Calculations on Na4Cr4PAs3 (Pmm2) with PET-OMat-S (machine-learned potential) yield a formation energy from the elements of -0.27 eV per atom.
With DFT-PBE, we obtain for RbAgAu6S4 (Cm) ([010] axis strained by +2%, remaining dimensions unchanged) an average distance from each atom to its closest neighbor of 2.464 Å, a shortest Ag–X distance (X in the first shell) of 2.481 Å and a maximum first-shell bond length around silver of 2.860 Å.
With PET-MAD-S 1.6 (machine-learned potential), we obtain for WMoN2 (Pmm2) a bulk modulus B of 310 GPa.
Calculations on La3Y3TaNbO14 (P1) with DFT-PBEsol yield a formation energy from the elements of -3.48 eV per atom.
Calculations on ordered ZnTe0.75S0.25 (P-43m) ((001) plane strained biaxially by -2.4%) with HSE06@PBE yield a calculated energy gap of 1.84 eV.
With PBE+D3(BJ), we obtain for ordered NbS0.5Se1.5 (P-6m2) a formation energy from the elements of -0.92 eV per atom.
Calculations on PbSn3O4 (Cm) (under 2 GPa) with rev-vdW-DF2 yield an electron effective mass of 0.26 m_0.
With SCAN, we obtain for ordered Ta0.5Nb0.5Se4 (P422) ((001) plane strained biaxially by +1.6%) an electronic DOS in a window of about ±0.2 eV centered on the Fermi energy of 0.251 states/eV per atom.